{"compound": "niobium trisulphide-I", "system": "(001)-plane biaxial strain: -0.8%", "expt.": "unstrained NbS3 (type II, P21/m): band gap = 0.38 eV (Peierls gap 2Δ of the charge-density-wave state)", "method": "HSE06+D3", "theoretical smallest direct gap [eV]": 1.501, "energy relative to the unstrained cell [meV/atom]": 1.182, "mean in-plane stress, positive in tension [GPa]": -1.522}
{"compound": "Hf5Mo2", "space_group": "I4/mmm", "system": "at the lattice parameters of Ti5Mo2", "method": "HISS", "theoretical band gap [eV]": 0.00}
{"compound": "niobium disulphide", "space_group": "P-6m2", "expt.": "NbS2 (phase not stated): formation enthalpy = -356 kJ/mol, or -1.23 eV/atom (298.15 K)", "method": "LDA", "remark": "doubtful: it includes the strain energy of another functional's geometry", "formation energy [eV/atom]": -1.41}
{"compound": "MgSn2Cl6", "space_group": "C2/m", "method": "r2SCAN+rVV10", "formation energy [eV/atom]": -1.50}
{"compound": "Mn3Fe3PdNi", "space_group": "Cmcm", "method": "MS-B86bl", "net magnetic moment [μB/atom]": 2.07}
{"compound": "lead(IV) oxide", "space_group": "Pnma", "method": "AM05", "remark": "doubtful: the average over energy may be far from the value at the Fermi level itself, and can even change the other way", "density of states within about 0.4 eV of the Fermi level [states/eV per atom]": 0.556}
{"compound": "LiTlO", "space_group": "P63mc", "method": "LDA", "mean electron effective mass [m_e]": 0.28}
{"compound": "BTe", "space_group": "P-3m1", "method": "r2SCAN+D3(BJ)", "onset of strong absorption (10 per μm) [eV]": 2.980, "reflectance at 589 nm [%]": 29.30, "refractive index at 589 nm": 3.361, "extinction coefficient at 589 nm": 0.000, "refractive index at 193 nm": 1.894, "extinction coefficient at 193 nm": 2.491}
{"compound": "Mn3CoFe6Ni6", "space_group": "I4mm", "system": "[001] axis strained uniaxially by +1.5%", "method": "HSE06", "theoretical band gap [eV]": 0.00}
{"compound": "KVSe2", "space_group": "P63/mmc", "system": "on the lattice of KNbSe2", "method": "LDA", "theoretical band gap [eV]": 0.23}
{"compound": "Al2SbP", "space_group": "I-42d", "method": "PBEsol", "onset of strong absorption (10 per μm) [eV]": 2.223, "reflectance at 589 nm [%]": 35.74, "refractive index at 589 nm": 3.936, "extinction coefficient at 589 nm": 0.368, "refractive index at 193 nm": 0.965, "extinction coefficient at 193 nm": 2.497}
{"compound": "Sn2TiO4", "space_group": "P42/mbc", "system": "[110] axis strained uniaxially by -3%", "method": "PET-OMAD-S (machine-learned potential)", "volume [Å³/atom]": 14.8}